{"compound": "wurtzite Al₀.₇₅Sc₀.₂₅N with substitutional Zn on 18.8% of cations, charge-compensated by N vacancies on 6.25% of the N sublattice", "system": "zero external stress, random alloy modelled by one Al₂₇Sc₁₂Zn₉N₄₅ SQS", "method": "r²SCAN+rVV10", "effective coordination number of Al": 3.8, "mean bond length of Al [Å]": 1.891, "effective coordination number of Zn": 3.3, "mean bond length of Zn [Å]": 1.978, "effective coordination number of Sc": 4.0, "mean bond length of Sc [Å]": 2.082}
{"compound": "wurtzite AlN with 16.7% Ca and 16.7% Zr on the cation sublattice", "system": "(0001) epitaxial film, -2% biaxial strain, alloy modeled by one Al₃₂Ca₈Zr₈N₄₈ SQS", "method": "r²SCAN+rVV10", "effective coordination number of Al": 3.9, "mean bond length of Al [Å]": 1.898, "effective coordination number of Ca": 4.0, "mean bond length of Ca [Å]": 2.263, "effective coordination number of Zr": 3.9, "mean bond length of Zr [Å]": 2.056}
{"compound": "wurtzite AlN with 12.5% Li and 12.5% P on the cation sublattice", "system": "zero external stress, random alloy modelled by one Al₃₆Li₆P₆N₄₈ SQS", "method": "r²SCAN+rVV10", "effective coordination number of Al": 3.7, "mean bond length of Al [Å]": 1.870, "effective coordination number of P": 3.8, "mean bond length of P [Å]": 1.671, "effective coordination number of Li": 3.6, "mean bond length of Li [Å]": 1.981}
{"compound": "wurtzite Al₀.₇₅Sc₀.₂₅N with substitutional Ca on 18.8% of cations, charge-compensated by N vacancies on 6.25% of the N sublattice", "system": "zero external stress, random alloy modelled by one Al₂₇Sc₁₂Ca₉N₄₅ SQS", "method": "r²SCAN+rVV10", "effective coordination number of Al": 3.9, "mean bond length of Al [Å]": 1.924, "effective coordination number of Ca": 4.3, "mean bond length of Ca [Å]": 2.348, "effective coordination number of Sc": 4.4, "mean bond length of Sc [Å]": 2.116}
{"compound": "wurtzite Al0.75Sc0.25N with Hf on 6.25% of the cation sites and compensating vacancies on 2.08% of the cation sites", "system": "(0001) film at 0% biaxial strain, one quasi-random Al32Sc12Hf3N48 cell", "method": "r²SCAN+rVV10", "effective coordination number of Al": 4.0, "mean bond length of Al [Å]": 1.902, "effective coordination number of Sc": 4.0, "mean bond length of Sc [Å]": 2.086, "effective coordination number of Hf": 4.5, "mean bond length of Hf [Å]": 2.086}
{"compound": "wurtzite AlN with In on 8.33% of the cation sites, with the dopants filling whole columns along c", "system": "stress-free, Al44In4N48 cell", "method": "r²SCAN+rVV10", "effective coordination number of Al": 4.0, "mean bond length of Al [Å]": 1.894, "effective coordination number of In": 4.0, "mean bond length of In [Å]": 2.122, "effective coordination number of N": 3.9, "mean bond length of N [Å]": 1.901}
{"compound": "layered hexagonal AlN co-doped with 16.7 cat% Ca and 16.7 cat% Si, held flat", "system": "zero external stress, random alloy modelled by one Al₃₂Ca₈Si₈N₄₈ SQS", "method": "r²SCAN+rVV10", "effective coordination number of Al": 4.3, "mean bond length of Al [Å]": 1.951, "effective coordination number of Ca": 4.8, "mean bond length of Ca [Å]": 2.228, "effective coordination number of Si": 3.9, "mean bond length of Si [Å]": 1.820}
{"compound": "wurtzite AlN with Zn on 12.5% of the cation sites and Ge on 12.5% of the cation sites", "system": "stress-free, one quasi-random Al36Zn6Ge6N48 cell", "method": "r²SCAN+rVV10", "effective coordination number of Al": 3.9, "mean bond length of Al [Å]": 1.886, "effective coordination number of Ge": 3.9, "mean bond length of Ge [Å]": 1.874, "effective coordination number of Zn": 3.9, "mean bond length of Zn [Å]": 2.013}
{"compound": "layered hexagonal AlN co-doped with 4.17 cat% Mg and 4.17 cat% Hf, held flat", "system": "zero external stress, random alloy modelled by one Al₄₄Mg₂Hf₂N₄₈ SQS", "method": "r²SCAN+rVV10", "effective coordination number of Al": 4.7, "mean bond length of Al [Å]": 1.950, "effective coordination number of Mg": 4.9, "mean bond length of Mg [Å]": 2.074, "effective coordination number of Hf": 4.9, "mean bond length of Hf [Å]": 2.072}
{"compound": "Ga-substituted wurtzite Al₀.₆₇Sc₀.₃₃N (16.7% cation-site substitution)", "system": "(0001) epitaxial film, +3% biaxial strain, alloy modeled by one Al₂₄Sc₁₆Ga₈N₄₈ SQS", "method": "r²SCAN+rVV10", "effective coordination number of Al": 4.0, "mean bond length of Al [Å]": 1.925, "effective coordination number of Sc": 4.1, "mean bond length of Sc [Å]": 2.110, "effective coordination number of Ga": 4.0, "mean bond length of Ga [Å]": 1.984}
{"compound": "rock salt AlN with Zn on 18.8% of the cation sites and compensating vacancies on 6.25% of the N sites", "system": "stress-free, one quasi-random Al39Zn9N45 cell", "method": "r²SCAN+rVV10", "effective coordination number of Al": 5.5, "mean bond length of Al [Å]": 2.011, "effective coordination number of Zn": 5.1, "mean bond length of Zn [Å]": 2.097, "effective coordination number of N": 5.7, "mean bond length of N [Å]": 2.021}
{"compound": "wurtzite Al0.67Sc0.33N with P on 8.33% of the anion sites", "system": "stress-free, one quasi-random Al32Sc16P4N44 cell", "method": "r²SCAN+rVV10", "effective coordination number of Al": 3.8, "mean bond length of Al [Å]": 1.913, "effective coordination number of Sc": 3.8, "mean bond length of Sc [Å]": 2.114, "effective coordination number of N": 3.8, "mean bond length of N [Å]": 1.948}
{"compound": "tetragonal (P42/nmc) ZrO2 with Al on 12.5% of the cation sites and compensating vacancies on 3.12% of the O sites", "system": "stress-free, one quasi-random Zr28Al4O62 cell", "method": "r²SCAN+rVV10", "remark": "the tetragonal cell is distorted, and is tetragonal only on average", "effective coordination number of Al": 4.3, "mean bond length of Al [Å]": 1.826, "effective coordination number of Zr": 6.6, "mean bond length of Zr [Å]": 2.143, "effective coordination number of O": 3.1, "mean bond length of O [Å]": 2.087}
{"compound": "planar-constrained hexagonal h-AlN with 8.33% of the cations replaced by Lu", "system": "on a wurtzite-phase (0001) template at +2% epitaxial strain, single quasirandom Al₄₄Lu₄N₄₈ supercell", "method": "r²SCAN+rVV10", "effective coordination number of Al": 3.9, "mean bond length of Al [Å]": 1.880, "effective coordination number of Lu": 4.7, "mean bond length of Lu [Å]": 2.123, "effective coordination number of N": 3.8, "mean bond length of N [Å]": 1.890}
{"compound": "polar o-ZrO₂ with 12.5% of the cations replaced by Al, placed by filling adjacent cation planes normal to its b axis in turn, and 3.12% of the O sites vacant for compensation", "system": "Zr₂₈Al₄O₆₂ supercell, zero stress", "method": "r²SCAN+rVV10", "remark": "the polar phase is strongly distorted", "effective coordination number of Al": 4.5, "mean bond length of Al [Å]": 1.841, "effective coordination number of Zr": 6.4, "mean bond length of Zr [Å]": 2.135, "effective coordination number of O": 3.0, "mean bond length of O [Å]": 2.085}
{"compound": "planar-constrained hexagonal h-Al₀.₈₃Sc₀.₁₇N with 4.17% of the cations replaced by Y", "system": "zero external stress, random alloy modelled by one Al₃₈Sc₈Y₂N₄₈ SQS", "method": "r²SCAN+rVV10", "effective coordination number of Al": 4.5, "mean bond length of Al [Å]": 1.968, "effective coordination number of Y": 4.9, "mean bond length of Y [Å]": 2.186, "effective coordination number of Sc": 4.9, "mean bond length of Sc [Å]": 2.095}
{"compound": "aluminum-doped Hf₀.₅Zr₀.₅O₂ in the polar Pca2_1 phase, Al on 6.25% of cation sites with compensating V_O on 1.56% of O sites", "system": "lattice-matched to the polar phase's (111) plane under -2% biaxial strain, own minimum-energy orientation, cation disorder from a single Hf₁₅Zr₁₅Al₂O₆₃ SQS", "method": "r²SCAN+rVV10", "remark": "the best-oriented polar phase is strongly distorted", "effective coordination number of Al": 4.3, "mean bond length of Al [Å]": 1.840, "effective coordination number of Hf": 6.4, "mean bond length of Hf [Å]": 2.113, "effective coordination number of Zr": 6.5, "mean bond length of Zr [Å]": 2.130}
{"compound": "cubic zinc-blende Al₀.₆₇Sc₀.₃₃N with 4.17% of the cations substituted by Gd", "system": "zero external stress, random alloy modelled by one Al₃₀Sc₁₆Gd₂N₄₈ SQS", "method": "r²SCAN+rVV10", "effective coordination number of Al": 4.0, "mean bond length of Al [Å]": 1.916, "effective coordination number of Sc": 4.0, "mean bond length of Sc [Å]": 2.077, "effective coordination number of Gd": 4.0, "mean bond length of Gd [Å]": 2.224}
{"compound": "titanium-doped wurtzite Al₀.₆₇Sc₀.₃₃N (18.8% of the cation sites) with 6.25% compensating cation vacancies", "system": "zero external stress, random alloy modelled by one Al₂₀Sc₁₆Ti₉N₄₈ SQS", "method": "r²SCAN+rVV10", "effective coordination number of Al": 4.0, "mean bond length of Al [Å]": 1.926, "effective coordination number of Sc": 4.6, "mean bond length of Sc [Å]": 2.118, "effective coordination number of Ti": 4.4, "mean bond length of Ti [Å]": 1.969}
{"compound": "aluminum-doped ZrO₂ in the polar Pca2_1 phase, Al on 6.25% of cation sites with compensating V_O on 1.56% of O sites", "system": "lattice-matched to the polar phase's (001) plane under +3% biaxial strain, own minimum-energy orientation, cation disorder from a single Zr₃₀Al₂O₆₃ SQS", "method": "r²SCAN+rVV10", "effective coordination number of Al": 5.0, "mean bond length of Al [Å]": 1.906, "effective coordination number of Zr": 6.2, "mean bond length of Zr [Å]": 2.140, "effective coordination number of O": 3.1, "mean bond length of O [Å]": 2.122}
{"compound": "Mg+Si co-substituted AlN in the zinc blende structure (cation site fractions: Mg 8.33%, Si 8.33%)", "system": "zero external stress, random alloy modelled by one Al₄₀Mg₄Si₄N₄₈ SQS", "method": "r²SCAN+rVV10", "effective coordination number of Al": 4.0, "mean bond length of Al [Å]": 1.889, "effective coordination number of Si": 3.9, "mean bond length of Si [Å]": 1.773, "effective coordination number of Mg": 4.0, "mean bond length of Mg [Å]": 2.026}
{"compound": "zinc blende AlN with In on 33.3% of the cation sites", "system": "stress-free, one quasi-random Al32In16N48 cell", "method": "r²SCAN+rVV10", "effective coordination number of Al": 4.0, "mean bond length of Al [Å]": 1.906, "effective coordination number of In": 4.0, "mean bond length of In [Å]": 2.132, "effective coordination number of N": 3.7, "mean bond length of N [Å]": 1.950}
{"compound": "wurtzite AlN with Li on 2.08% of the cation sites and Hf on 4.17% of the cation sites", "system": "stress-free, one quasi-random Al45Hf2LiN48 cell", "method": "r²SCAN+rVV10", "effective coordination number of Al": 4.0, "mean bond length of Al [Å]": 1.891, "effective coordination number of Hf": 4.0, "mean bond length of Hf [Å]": 2.028, "effective coordination number of Li": 4.0, "mean bond length of Li [Å]": 2.031}
{"compound": "planar-constrained hexagonal h-Al₀.₇₅Sc₀.₂₅N with 8.33% of the cations replaced by Gd", "system": "zero external stress, random alloy modelled by one Al₃₂Sc₁₂Gd₄N₄₈ SQS", "method": "r²SCAN+rVV10", "effective coordination number of Al": 4.4, "mean bond length of Al [Å]": 1.975, "effective coordination number of Gd": 4.8, "mean bond length of Gd [Å]": 2.247, "effective coordination number of Sc": 4.7, "mean bond length of Sc [Å]": 2.116}